First-principles data

We ran r2SCAN+U on Cu2(OH)3Cl [P21/c] and found that its formation energy from the elements is -0.97 eV atom⁻¹. Experiment gives Cu4Cl2(OH)6 (atacamite, Pnma) a formation enthalpy of -396.2 kcal/mol.
We ran r²SCAN on monoclinic CuPdTeO6 [C2/c] and found that its formation energy from the elements is -0.75 eV atom⁻¹.